Crystal; Symmetry; System; measured; Method; Remark; Result
MgGeAs2; I-42d; -; -; r2SCAN meta-GGA; -; B0 60 GPa
InAsO3; R3m; -; -; DFT (PBEsol); -; "wavenumber of the lowest-lying optical phonon at the Brillouin zone centre (negative if imaginary) 117.9 cm-1; orientationally averaged electronic relative permittivity εr,∞ 3.838; directionally averaged long-wavelength refractive index 1.959; optical birefringence (extraordinary minus ordinary) -0.060"
AuZn5; P-62m; at 7.5 GPa; -; DFT-LDA; -; mean atomic volume 13 Å³/atom
TaNbPt3; Cmcm; -; -; HSE06 hybrid DFT; -; mean atomic volume 16 Å³/atom
InAlSe2; Pnma; -; -; DFT (PBEsol); -; B0 20 GPa
MgIr2Sn2; P-3m1; -; -; DFT (PBEsol); -; enthalpy of formation -0.3 eV atom⁻¹
RbPbIrH6; F-43m; -; -; vdW-DF-cx; without LO-TO splitting; top zone-centre optical mode 1965 cm-1
Ca4PAsI2; P2/m; -; -; r2SCAN meta-GGA; doubtful; effective mass of electrons 0.48 m0
ZrSe2; R-3m; -0.75% biaxial strain parallel to (0001); -; BEEF-vdW; -; "elastic strain energy 1.184 meV/atom; direction-averaged in-plane stress σip (positive for tension) -0.867 GPa"
LiMgP; R-3m; -; -; r2SCAN meta-GGA; -; "directionally averaged lattice thermal conductivity κL at 300 K 7.451 W m⁻¹ K⁻¹; lattice thermal conductivity κ⊥ (normal to c) at 300 K 8.363 W m⁻¹ K⁻¹; c-axis lattice thermal conductivity at 300 K 5.627 W m⁻¹ K⁻¹; orientation-averaged phonon thermal conductivity at 300 K for isotopically pure material 7.653 W m⁻¹ K⁻¹"
Ta2V2GeSi; P4mm; -; -; DFT (PBEsol); without LO-TO splitting; top zone-centre optical mode 420 cm-1
Ti4C2GeAl; P-6m2; -; -; DFT-LDA; -; calculated band gap 0.0 eV
C2Ge7Si3; P3m1; -; -; DFT (PBEsol); -; B0 89 GPa
KNbO3; Amm2; +1.12% shear strain between [001] and [100]; unstrained KNbO3 (Amm2): electronic permittivity 4.5 (single crystal, at 1060 nm, square of refractive index at 1.06 um), refractive index 2.3; r2SCAN meta-GGA; -; "wavenumber of the lowest-lying optical phonon at the Brillouin zone centre (negative if imaginary) 119.2 cm-1; orientationally averaged electronic relative permittivity εr,∞ 4.865; directionally averaged long-wavelength refractive index 2.206"
Sc2ZnAl3; Pmm2; -; -; optB88-vdW; -; N(E) within ~0.2 eV of EF 0.502 states/eV per atom
Sr3AsSb; Pmmn; -; -; DFT (PBEsol); -; B0 35 GPa
PdInO2; R-3m; -; -; SevenNet-0 (machine-learned potential); -; wavenumber of the lowest-lying optical phonon at the Brillouin zone centre (negative if imaginary) 89.43 cm-1
PSeCl; P21/m; -; -; rVV10; -; directionally averaged hole effective mass (harmonic mean) 0.980 m0
Zn2Si; Fm-3m; -; -; DFT-LDA; -; enthalpy of formation 0.1 eV atom⁻¹
Si5Ge3; P-43m; -; -; GFN1-xTB (tight binding); -; mean atomic volume 23 Å³/atom
ordered HgS0.75Se0.125Te0.125; R3m; -; -; DFT (PBEsol); -; wavenumber of the lowest-lying optical phonon at the Brillouin zone centre (negative if imaginary) 11.96 cm-1
ordered Ge0.25Si0.75C; P-4m2; -1.5% strain applied along the [001] axis; -; r2SCAN meta-GGA; -; εs 10
GaTaO4; C2/m; -; -; DFT (PBEsol); -; B0 189 GPa
C15 LaIr2; -; using the NdIr2 cell parameters; -; DFT (PBEsol); -; wavenumber of the lowest-lying optical phonon at the Brillouin zone centre (negative if imaginary) 52.37 cm-1
Cs2NaInBr5Cl; I4mm; -; -; DFT (PBEsol); doubtful; directionally averaged hole effective mass (harmonic mean) 1.182 m0
Mn2Al; I4/mcm; -; -; HSE06 hybrid DFT; "not the ground state; doubtful"; "N(E) within ~0.2 eV of EF 0.581 states/eV per atom; C11 206.9 GPa; C12 181.6 GPa; C13 58.58 GPa; C33 343.1 GPa; C44 81.36 GPa"
LaIr2GeSi; I4mm; -; -; vdW-DF3-opt2; -; N(E) within ~0.2 eV of EF 0.399 states/eV per atom
8H-SiC; P63mc; -3% uniaxial strain along [1-100]; -; DFT-LDA; -; "elastic strain energy 14.62 meV/atom; longitudinal stress in uniaxial tension (+) or compression (−) -14.67 GPa"
L12 Pt3Sn; -; +2% biaxial strain parallel to (001); -; PET-OMat-S (machine-learned potential); -; "elastic strain energy 7.106 meV/atom; direction-averaged in-plane stress σip (positive for tension) 3.259 GPa"
CuAlSn2O6; R3; -; -; DFT (PBEsol); -; B0 170 GPa
RbHS; Cmcm; -; -; r2SCAN meta-GGA; -; mean atomic volume 26 Å³/atom
Sc3Y2N5; Immm; -; -; PET-OMAD-S (machine-learned potential); -; enthalpy of formation -2.0 eV atom⁻¹